## InAl4P4Sb (R3m), +3% biaxial strain in the (0001) plane
r²SCAN-L results
hole mass (harmonic mean over directions): 0.309 m_e
energy relative to the unstrained cell: 19.48 meV/atom
mean in-plane stress, positive in tension: 4.393 GPa

## Ca2CrO3Cl (P4/nmm)
PET-OMat-S+D3(BJ) (machine-learned potential) results
lowest optical phonon at the zone centre (negative if imaginary): -37.54 cm⁻¹